Crystal & Symmetry & System & Method & Result \\
\hline
BeCN$_{2}$ & #122 & ε$_{biax}$ = +1.5% in the (001) plane & HSE06 & lattice strain Δd/d$_{0}$ of the (001) planes -0.786 % \\
MgHfYAg & #99 & lattice fixed to that of MgHfZrAg & PBEsol & 589 nm reflectivity 64.04 %; real refractive index (589 nm) 2.843; extinction coefficient κ (λ = 589 nm) 4.106; real refractive index (193 nm) 1.050; extinction coefficient κ (λ = 193 nm) 1.846 \\